First-principles data

| formula | symmetry | theory | V/N [Å3/atom] |
|---|---|---|---|
| ZrCoBi | F-43m | DFT (PBEsol) | 19 |